Calculated properties

## CeNI in P4/nmm
r2SCAN+D3(BJ) results
remark: doubtful
conduction-band effective mass: 6.57 m0

## Rb4Na2AsP in P-6m2
r2SCAN+D3(BJ) results
conduction-band effective mass: 0.15 m0

## ordered Sr2Zn0.5Cd0.5As2 in Cm
DFT (r2SCAN) results
conduction-band effective mass: 0.13 m0

## GaAsO4 in Cmmm
DFT-PBEsol results
conduction-band effective mass: 0.21 m0

## PNO2F6 in Cmmm
r2SCAN+D3(BJ) results
remark: doubtful
conduction-band effective mass: 5.74 m0

## KSnP in P3m1
WC results
conduction-band effective mass: 0.13 m0

## K3InCl6 in R-3
DFT-PBEsol results
conduction-band effective mass: 0.67 m0

## Rb5KO2Te in P4/mmm
HISS results
conduction-band effective mass: 0.55 m0

## InGaAlP2As in Cm
DFT (r2SCAN) results
conduction-band effective mass: 0.14 m0

## PbV2O6 in P-31m
DFT (r2SCAN) results
remark: doubtful
conduction-band effective mass: 1.97 m0

## GaAl2N2As in P21
DFT-PBEsol results
conduction-band effective mass: 0.19 m0

## NaAgO2 in C2/c
DFT (r2SCAN) results
remark: doubtful
conduction-band effective mass: 1.40 m0